Calculated properties

[r²SCAN] RuNiCuAl3 (P4mm): density = 6.628 g/cm³, mean distance to the nearest neighbour = 2.525 Å, lattice constant a = 2.975 Å, lattice constant c = 8.612 Å, mean distance from the Ru site to its 14 nearest neighbours = 2.714 Å
[AM05] Ba2SrAu (P4/mmm): calculated band gap = 0.00 eV
[PET-OMAD-S (machine-learned potential)] MgTi5 (P-6m2), at 15 GPa: volume = 15.3 Å³ per atom
[SCAN] ZrAuAl (F-43m), +1% biaxial strain in the (001) plane: calculated band gap = 0.63 eV
[PET-OMat-S (machine-learned potential)] ScZrRuFe (F-43m), -0.75% biaxial strain in the (001) plane: lowest optical phonon at the zone centre (negative if imaginary) = 177.0 cm⁻¹
[HSE06] tetragonal LaSc2Ga2 (I4/mmm) (remark: without LO-TO splitting): highest zone-center phonon frequency = 237 cm⁻¹
[r²SCAN] trigonal TaHfInC (P-3m1): volume = 16.5 Å³ per atom
[r2SCAN+SOC] monoclinic ordered PtSi0.75Ge0.25 (Pm): density of states within about 0.4 eV of the Fermi level = 0.242 states/eV per atom, energy of mixing from PtSi and PtGe in the Pnma structure = 4.267 meV/atom
[WC] cubic LiRbTe (F-43m): mean electron effective mass = 0.27 electron masses
[HSE06] trigonal BaLaNi2Bi2 (P-3m1) (remark: without LO-TO splitting): highest zone-center phonon frequency = 173 cm⁻¹
[r2SCANh] BaSrSe2O6 (R-3), +1% uniaxial strain along [1-100]: calculated band gap = 5.49 eV
[TASK] hexagonal WSi2, -1% strain applied along the [1-100] axis: calculated band gap = 0.23 eV [experiment: WSi2 (hexagonal, P6222): band gap 0.4 eV (film, from temperature dependence of resistivity, resistivity versus temperature)]
[r²SCAN] hexagonal Sc3Ag2Zn3 (P-62m): formation energy = -0.22 eV per atom
[PBEsol] orthorhombic HfTiC (Fmmm), using the HfMoC cell parameters: mean distance to the nearest neighbour = 2.391 Å, mean distance from the Ti site to its 4 nearest neighbours = 2.385 Å
[r²SCAN] hexagonal Ta2Al (P-62m): density of states within about 0.2 eV of the Fermi level = 0.921 states/eV per atom
[HSE06+D3(BJ)] trigonal TiSn2S3Se3 (P3m1): lowest optical phonon at the zone centre (negative if imaginary) = 25.86 cm⁻¹
[r2SCAN+D4] orthorhombic Ba2In2O5: mean electronic relative permittivity = 4.160, long-wavelength refractive index (mean over directions) = 2.039
[LDA] cubic perovskite CsMgCl3 (Pm-3m): shear modulus (Hill average) = 25.22 GPa, Young's modulus (Hill average) = 63.01 GPa, elastic constant C11 = 76.00 GPa, elastic constant C12 = 24.86 GPa, elastic constant C44 = 24.99 GPa
[r2SCAN+SOC] tetragonal In4PN2Sb (P-4m2): density of states within about 0.2 eV of the Fermi level = 0.225 states/eV per atom
[PBEsol] monoclinic ordered Sn0.2Ge0.8Se0.4Te0.6 (Cm) (remark: without LO-TO splitting): highest zone-center phonon frequency = 182 cm⁻¹
[HSE06+D3] Zr3S2Se4 (R3), +2% uniaxial strain along [0001], other dimensions held: calculated band gap = 1.24 eV
[PBEsol] orthorhombic ordered MgZn0.5Cd0.5PtO4 (Imm2), -1% strain applied along the [010] axis (remark: without LO-TO splitting): highest zone-center phonon frequency = 674 cm⁻¹
[HSE06] 6H-SiC (P63mc), +0.8% equibiaxial strain in (0001): calculated band gap = 2.92 eV [experiment: unstrained SiC (6H, P63mc): band gap 3.02 eV (298 K)]
[r²SCAN] rhombohedral Ta2CoAl3 (R-3m), +0.5% strain applied along the [11-20] axis: lattice constant a = 5.063 Å, lattice constant c = 11.77 Å, density = 9.534 g/cm³, mean distance to the nearest neighbour = 2.590 Å, shortest distance from Co to its first shell of neighbours = 2.446 Å, longest distance from Co to its first shell of neighbours = 2.449 Å